DFT results

Mg₆SbPN₂ [P4/mmm], temperature: 300, carriers: holes, doping: 19 by r²SCAN → hole deformation potential Ξh 3.1 eV, ion-clamped dielectric constant passed to AMSET 9.0
ZnBe₄S₅ [Cmc2₁], temperature: 300, bands: hse06, carriers: holes, doping: 19 by strained cells' levels (r²SCAN, without spin-orbit coupling) → hole deformation potential Ξh 2.3 eV